- TiO (20-1)/Sb2Te (0001) interface: r2SCAN+rVV10 work of separation (WoS) 1.47 J/m^2, shortest nearest-neighbor distance across the interface 2.69 Å, work function difference (TiO minus Sb2Te) -1.58 eV
- Ba2SnO4 (001)/TeO2 (101) interface: r2SCAN+rVV10 work of separation (WoS) 0.820 J/m^2, shortest nearest-neighbor distance across the interface 1.93 Å, interface dipole barrier -2.23 eV
- Sn (100)/NaCl (001) (rock salt type): r2SCAN+rVV10 (remark: this method failed a lab check: a work of adhesion's change between two substrates) interfacial cleavage energy 0.260 J/m^2, work of adhesion W_ad (at most 2γ_metal) 0.256 J/m^2, Young–Dupré contact angle 125 deg
- ZrTe5 (010)/Cu (100) interface: r2SCAN+rVV10 work of separation (WoS) 0.999 J/m^2, shortest nearest-neighbor distance across the interface 2.43 Å, work function difference (ZrTe5 minus Cu) -0.160 eV
- ZrW2 (100)/Bi2Te3 (0001) interface: r2SCAN+rVV10 (remark: this method failed a lab check: work of separation) work of separation (WoS) 2.66 J/m^2
- GaSb (110)/SnO2 (110) interface: r2SCAN+rVV10 work of separation (WoS) 1.03 J/m^2, shortest nearest-neighbor distance across the interface 1.93 Å, interface dipole barrier -1.35 eV
- In (101)/CeO2 (110) (fluorite type): r2SCAN+rVV10 (remark: this method failed a lab check: a work of adhesion's change between two substrates) interfacial cleavage energy 1.22 J/m^2, work of adhesion W_ad (at most 2γ_metal) 1.03 J/m^2, Young–Dupré contact angle 0 deg
- P4/nmm ZrS(001) on R-3m RbLuSe2(0001): r2SCAN+rVV10 (remark: this method failed a lab check: work of separation) work of separation (WoS) 0.256 J/m^2
- P63/mmc Re(0001) on Pm-3m MgAu(111): r2SCAN+rVV10 work of separation (WoS) 2.71 J/m^2, shortest nearest-neighbor distance across the interface 2.79 Å, work function difference (Re minus MgAu) 0.869 eV
- BiGaO3 (100)/Sr3SiO5 (110) interface, coincidence cell 2: r2SCAN+rVV10 work of separation (WoS) 1.38 J/m^2, shortest nearest-neighbor distance across the interface 2.04 Å, interface dipole barrier 1.03 eV
- Li (110)/YFeO3 (100) interface: r2SCAN+rVV10 (remark: this method failed a lab check: work of separation) work of separation (WoS) 2.00 J/m^2
- Cmcm CrB(010) on Pmn21 Te2SO7(010), fit 2: r2SCAN+rVV10 (remark: this method failed a lab check: work of separation) work of separation (WoS) 1.62 J/m^2
- SrHg (100)/CoSi (100) interface: r2SCAN+rVV10 work of separation (WoS) 1.89 J/m^2, shortest nearest-neighbor distance across the interface 2.87 Å, work function difference (SrHg minus CoSi) -1.63 eV
- RbCaF3 (110)/Si (110) interface: r2SCAN+rVV10 work of separation (WoS) 1.08 J/m^2, shortest nearest-neighbor distance across the interface 1.71 Å, interface dipole barrier -1.75 eV
- Nb3Au (110)/Cu (110) interface, coincidence cell 4: r2SCAN+rVV10 work of separation (WoS) 4.49 J/m^2, shortest nearest-neighbor distance across the interface 2.53 Å, work function difference (Nb3Au minus Cu) -0.234 eV
- Pmmn Cu3Al(021) on P63/m Ba4Ta2O9(0001): r2SCAN+rVV10 (remark: this method failed a lab check: work of separation) work of separation (WoS) 0.318 J/m^2